Calculated properties

With DFT-r2SCAN, we obtain for CuAu-ordered AsGa2Sb in P-4m2 (+1.2% isotropic strain within the (001) plane) a lattice constant a of 4.225 Å, a lattice constant c of 5.842 Å, a density of 5.352 g/cm³, a mean distance to the nearest neighbour of 2.541 Å, a shortest distance from Ga to its first shell of neighbours of 2.513 Å and a longest distance from Ga to its first shell of neighbours of 2.626 Å.
With DFT (LDA), we obtain for Ga3SSe2 in Cm an electron effective mass of 0.12 electron masses.
Calculations on GeNi3Pd3Si2 in P-6 (pressure: 8 GPa) with DFT-PBEsol yield a change in volume of -3.529 %.
Calculations on AlIn2Lu in P4/mmm (lattice parameters set to LuIn2Ga values) with PET-MAD-S 1.6 (machine-learned potential) yield an elastic constant C44 of 36.32 GPa, a Poisson's ratio (Hill average) of 0.263, a longitudinal speed of sound in a polycrystal of 3.667 km/s, a transverse speed of sound in a polycrystal of 2.081 km/s and an elastic Debye temperature of 246.8 K.
Calculations on MgVAsO6 in Cm with DFT-r2SCAN yield a formation energy of -2.18 eV per atom.
With PET-OMat-S (machine-learned potential), we obtain for Hf2N3Ti2 in R3m (remark: without LO-TO splitting) a highest zone-center phonon of 593 cm⁻¹.
Calculations on spinel magnesium orthosilicate with DFT-PBE yield a hole mass (harmonic mean over directions) of 2.916 m_e.
Calculations on AsAuCa in P63/mmc (-1% isotropic strain within the (10-10) plane) with PET-OMat-S (machine-learned potential) yield a lowest optical phonon at the zone centre (negative if imaginary) of -30.58 cm⁻¹.
Calculations on S3SeSn2 in P21/m (under biaxial strain of -2.25% in the (001) plane, other dimensions fixed) with PBE+D3(BJ) yield a mean distance to the nearest neighbour of 2.583 Å, a shortest distance from Se to its first shell of neighbours of 2.674 Å and a longest distance from Se to its first shell of neighbours of 2.681 Å.
With CHGNet 0.3.0 (machine-learned potential), we obtain for Al3CoCu in P3m1 (-2% isotropic strain within the (11-20) plane) a volume of 13.9 Å³ per atom.
Calculations on AgNaS in Pnma (pressure: 8 GPa) with DFT-r2SCAN yield a volume of 17.0 Å³ per atom.
With DFT-PBEsol, we obtain for Ga3P2As in P3m1 (remark: doubtful) a static dielectric constant of 13.7.